DFT results

Ag2ZnAlSe4 (I-4, #82) / r²SCAN+rVV10 / density of states at the Fermi energy 0.76 per eV per atom
KCuTiTeSeS (P21/m, #11) / DFT (r2SCAN) / mean K Bader volume 21.6 Å³ / mean Cu Bader volume 13.6 Å³ / mean Ti Bader volume 9.9 Å³ / mean Te Bader volume 38.0 Å³ / mean Se Bader volume 31.6 Å³ / mean S Bader volume 26.9 Å³
Ni2CuAuZn4 (R-3m, #166) / DFT (r2SCAN) / mean Ni Bader volume 12.6 Å³ / mean Cu Bader volume 12.4 Å³ / mean Au Bader volume 18.9 Å³ / mean Zn Bader volume 11.5 Å³
CsPuBr6 (R-3m, #166) / r²SCAN+rVV10 / formation enthalpy -1.48 eV atom⁻¹